Task: estimate the HSE12s result for SrCaPt3Zn (space group #160).
Answer: D(E) averaged from about 0.4 eV below to about 0.4 eV above EF 0.274 states/eV per atom and maximum zone-centre vibrational frequency of the computational cell 218.8 cm⁻¹

Q: What does LDA give for Pt2Rh3Au4 (space group #42) (remark: doubtful)?
A: The D(E) averaged from about 0.4 eV below to about 0.4 eV above EF is 1.383 states/eV per atom.

Task: estimate the PBEsol+SOC result for CoNiCu10 (space group C2/m).
Answer: D(E) averaged from about 0.4 eV below to about 0.4 eV above EF 0.633 states/eV per atom, largest single-site spin moment (m_max) 1.292 μB and magnitude of the largest atomic orbital magnetic moment 0.135 μB

Q: What does r2SCAN give for WFe3Si2 (space group #123)?
A: The D(E) averaged from about 0.4 eV below to about 0.4 eV above EF is 0.487 states/eV per atom.

Task: estimate the AM05 result for Ti2NbMo3 (space group #6).
Answer: D(E) averaged from about 0.4 eV below to about 0.4 eV above EF 0.919 states/eV per atom

Task: estimate the AM05 result for SrRuO4F (space group #12).
Answer: D(E) averaged from about 0.4 eV below to about 0.4 eV above EF 0.519 states/eV per atom, spin polarization near the Fermi level 39.28 % and largest single-site spin moment (m_max) 0.498 μB

Q: What does rev-vdW-DF2 give for ZrMo3S6Te2 (space group P3m1)?
A: The D(E) averaged from about 0.4 eV below to about 0.4 eV above EF is 0.244 states/eV per atom and the largest single-site spin moment (m_max) is 0.005 μB.

Task: estimate the WC result for SrTaP2O8 (space group #12) (biaxially strained by +2% in the (001) plane, cell otherwise fixed).
Answer: D(E) averaged from about 0.4 eV below to about 0.4 eV above EF 0.397 states/eV per atom

Task: estimate the AM05 result for Sc2Zr2FeRuCo2 (space group I4mm).
Answer: D(E) averaged from about 0.4 eV below to about 0.4 eV above EF 0.534 states/eV per atom and mixing energy relative to ScZrRuCo and ScZrFeCo in the P4mm structure 5.983 meV per atom

Task: estimate the PBEsol result for Ta8AlGaGe2 (space group #89) (ε_biax = -1.2% in the (001) plane).
Answer: D(E) averaged from about 0.4 eV below to about 0.4 eV above EF 0.577 states/eV per atom, energy relative to the unstrained structure 5.444 meV per atom and half-trace of the in-plane stress tensor (compression negative) -4.221 GPa

Q: What does r2SCAN give for Nb3V2Zn (space group #65)?
A: The D(E) averaged from about 0.4 eV below to about 0.4 eV above EF is 1.162 states/eV per atom, the maximum zone-centre vibrational frequency of the computational cell is 261.9 cm⁻¹ and the mixing energy relative to V5Zn and Nb5Zn in the Cmmm structure is 35.17 meV per atom.

Task: estimate the HSE06 result for CrFe2GaC (space group #123).
Answer: D(E) averaged from about 0.4 eV below to about 0.4 eV above EF 0.323 states/eV per atom, spin polarization near the Fermi level -0.63 % and largest single-site spin moment (m_max) 2.880 μB

Task: estimate the HSE06 result for CaCrOTe (space group #31).
Answer: D(E) averaged from about 0.4 eV below to about 0.4 eV above EF 0.123 states/eV per atom, spin polarization near the Fermi level 25.38 % and largest single-site spin moment (m_max) 3.220 μB

Task: estimate the r2SCAN+D3(BJ)-ATM result for ZrTi2O (space group #74) (remark: doubtful: the cells may differ in a second way, such as a distortion that only some of them made, so their differences needn't come from the stated change).
Answer: D(E) averaged from about 0.4 eV below to about 0.4 eV above EF 0.551 states/eV per atom and mixing energy relative to Zr3O and Ti3O in the R-3c structure -35.46 meV per atom

Q: What does LDA (VWN) give for AuInSn (space group Pmn21)?
A: The D(E) averaged from about 0.4 eV below to about 0.4 eV above EF is 0.427 states/eV per atom.

Task: estimate the PBEsol result for VCl3 (space group #167).
Answer: D(E) averaged from about 0.4 eV below to about 0.4 eV above EF 0.603 states/eV per atom, spin polarization near the Fermi level 99.93 % and largest single-site spin moment (m_max) 1.801 μB

Q: What does r2SCAN+D3(BJ)-ATM give for Y3Zn2CdIn6 (space group #12) (uniaxially strained by -1% along [010])?
A: The D(E) averaged from about 0.4 eV below to about 0.4 eV above EF is 0.325 states/eV per atom, the energy relative to the unstrained structure is 0.779 meV per atom and the uniaxial stress σ (positive in tension) is -1.208 GPa.

Q: What does r2SCAN give for Cr4Pd (space group #69)?
A: The D(E) averaged from about 0.4 eV below to about 0.4 eV above EF is 0.900 states/eV per atom.

Task: estimate the PBEsol result for ZrFe5 (space group F-43m).
Answer: D(E) averaged from about 0.4 eV below to about 0.4 eV above EF 0.931 states/eV per atom, spin polarization near the Fermi level -26.54 %, Hill-averaged shear modulus GH 87.60 GPa, VRH-averaged elastic modulus E 226.6 GPa, stiffness matrix element C11 281.4 GPa and stiffness matrix element C12 133.4 GPa

Q: What does PBEsol give for Cs4Bi3SbN4 (space group #8) (remark: doubtful: the cell isn't fully relaxed)?
A: The D(E) averaged from about 0.4 eV below to about 0.4 eV above EF is 0.632 states/eV per atom, the Hill-averaged shear modulus GH is 5.44 GPa, the VRH-averaged elastic modulus E is 13.99 GPa, the maximum zone-centre vibrational frequency of the computational cell is 1981 cm⁻¹, the mixing energy relative to CsBiN and CsSbN in the C2/m structure is -0.055 meV per atom and the VRH Poisson's ratio is 0.286.

Q: What does r2SCAN give for PtPdSe4 (space group #2)?
A: The D(E) averaged from about 0.4 eV below to about 0.4 eV above EF is 0.307 states/eV per atom.

Q: What does r2SCAN+SOC give for In2B5N6P (space group R3m)?
A: The D(E) averaged from about 0.4 eV below to about 0.4 eV above EF is 0.123 states/eV per atom.

Q: What does LDA give for InGaAlBSb4 (space group #6)?
A: The D(E) averaged from about 0.4 eV below to about 0.4 eV above EF is 0.081 states/eV per atom and the maximum zone-centre vibrational frequency of the computational cell is 496.4 cm⁻¹.

Task: estimate the HSE12s result for ZrTe2Se (space group #11).
Answer: D(E) averaged from about 0.4 eV below to about 0.4 eV above EF 0.158 states/eV per atom

Task: estimate the MS0 result for TaMoB2 (space group #5).
Answer: D(E) averaged from about 0.4 eV below to about 0.4 eV above EF 0.335 states/eV per atom

Task: estimate the rVV10+SOC result for TaMo3S4Se4 (space group #156).
Answer: D(E) averaged from about 0.4 eV below to about 0.4 eV above EF 0.221 states/eV per atom

Q: What does PBEsol give for OsSe2 (space group #205)?
A: The D(E) averaged from about 0.4 eV below to about 0.4 eV above EF is 0.471 states/eV per atom, the Hill-averaged shear modulus GH is 115.2 GPa, the VRH-averaged elastic modulus E is 285.4 GPa, the stiffness matrix element C11 is 385.6 GPa, the stiffness matrix element C12 is 79.92 GPa and the stiffness matrix element C44 is 95.29 GPa.

Q: What does HSE06 give for IrNi2Cu (space group #123)?
A: The D(E) averaged from about 0.4 eV below to about 0.4 eV above EF is 0.745 states/eV per atom.

Q: What does PBEsol+SOC give for Ni9In2Sb (space group P-3m1)?
A: The D(E) averaged from about 0.4 eV below to about 0.4 eV above EF is 1.065 states/eV per atom, the largest single-site spin moment (m_max) is 0.080 μB and the magnitude of the largest atomic orbital magnetic moment is 0.008 μB.

Task: estimate the optPBE-vdW result for Cu3SbTe4 (space group #215).
Answer: D(E) averaged from about 0.4 eV below to about 0.4 eV above EF 0.525 states/eV per atom

Task: estimate the vdW-DF-cx result for MnZnO2 (space group #115).
Answer: D(E) averaged from about 0.4 eV below to about 0.4 eV above EF 0.176 states/eV per atom, spin polarization near the Fermi level 91.30 %, maximum zone-centre vibrational frequency of the computational cell 514.6 cm⁻¹ and largest single-site spin moment (m_max) 4.503 μB

Q: What does PBEsol give for Ag2TiInO4 (space group C2/m) (on the lattice of Ag2CrInO4)?
A: The D(E) averaged from about 0.4 eV below to about 0.4 eV above EF is 0.400 states/eV per atom, the maximum zone-centre vibrational frequency of the computational cell is 634.4 cm⁻¹ and the largest single-site spin moment (m_max) is 0.413 μB.